First-principles data

Task: estimate the RPBE at r²SCAN's lattice result for a complex of Si-site B and the C self-interstitial (B_Si–C_i) in 4H-carborundum (4H host, defect with charge -1 and Cs point-group symmetry).
Answer: shortest B–C bond length at the defect 1.490 Å

Task: estimate the HSE06 at r²SCAN's lattice result for a complex of B on a lattice site and an interstitial C atom (B_Si–C_i) in c-elemental silicon (C3v-symmetric defect, net charge +1) (remark: the structure may be metastable in r2SCAN).
Answer: B-C bond distance at the defect in the 64-site cell with one k-point 1.419 Å